[DFT-r2SCAN] CaRuAs2 (P4/nmm): plasma energy = 5.52 eV, RMS Fermi velocity = 7.75 ×10⁵ m/s, ρ0λ product = 15.8 ×10⁻¹⁶ Ω m², min. plasma freq. = 0.66 eV, max. plasma freq. = 6.75 eV, best-axis ρλ = 10.7 ×10⁻¹⁶ Ω m²
[DFT-r2SCAN] Pd6S (P-31c): plasma energy = 3.36 eV, RMS Fermi velocity = 3.43 ×10⁵ m/s, ρ0λ product = 16.1 ×10⁻¹⁶ Ω m², min. plasma freq. = 3.01 eV, max. plasma freq. = 3.53 eV, best-axis ρλ = 15.6 ×10⁻¹⁶ Ω m²
[DFT-r2SCAN] SrNi2Cu4 (I4/mmm): plasma energy = 3.61 eV, RMS Fermi velocity = 3.56 ×10⁵ m/s, ρ0λ product = 14.3 ×10⁻¹⁶ Ω m², min. plasma freq. = 3.04 eV, max. plasma freq. = 3.86 eV, best-axis ρλ = 12.3 ×10⁻¹⁶ Ω m²
[DFT-r2SCAN] Y3Cu4Au2 (C2/m): plasma energy = 4.97 eV, RMS Fermi velocity = 5.95 ×10⁵ m/s, ρ0λ product = 12.7 ×10⁻¹⁶ Ω m², min. plasma freq. = 3.87 eV, max. plasma freq. = 5.52 eV, best-axis ρλ = 10.6 ×10⁻¹⁶ Ω m²